First-principles data

formula  space group  experiment  method  result
AlPO4 tridymite  P63mc, no. 186  AlPO4 (phase not stated): optical gap = 8.1 eV  HSE06@PBE  calculated band gap 7.1 eV
SrRu2ZrO6  Fm-3m  -  DFT (PBEsol)  volume 12 Å³ per atom